DFT results

## beta-N₄Si₃(0001) slab, 5.8 Å slab
PET-MAD-S 1.6+D3(BJ) (machine-learned potential) results
surface formation energy: 3.12 J/m2
observed: N4Si3 (phase not stated): mean surface energy = 1.8 J/m² (powder, clean, not oxidised)

## CrSi (P213), (001) surface, 6.8 Å film
DFT-PBEsol results
remark: doubtful
surface formation energy: 2.45 J/m2

## C₆Ge₅Si(101̄0) slab (P31m), 14.3 Å slab
DFT (LDA) results
remark: doubtful: it includes the strain energy of another functional's geometry
surface formation energy: 1.29 J/m2

## SeZn(1 1 0) slab, 11.8 Å slab
DFT-PBE results
remark: doubtful: it includes the strain energy of another functional's geometry
surface formation energy: 0.29 J/m2
observed: surface energy = 0.6 J/m² ((110) face, fracture energy, fracture experiments)

## anatase IrO₂(0 0 1) slab, 4.8 Å slab
DFT-PBEsol results
surface formation energy: 1.46 J/m2

## As₂CrV(0 1 0) slab (Pmc2₁), 18.5 Å slab
DFT (r2SCAN) results
surface formation energy: 2.22 J/m2

## NbSi₂Ti(0 1 0) slab (Cmmm), 4.5 Å slab
WC results
remark: doubtful: it includes the strain energy of another functional's geometry
surface formation energy: 1.42 J/m2

## Cl₂CsI(101̄0) slab (R3̄m), 7.2 Å slab
DFT (r2SCAN) results
surface formation energy: 0.12 J/m2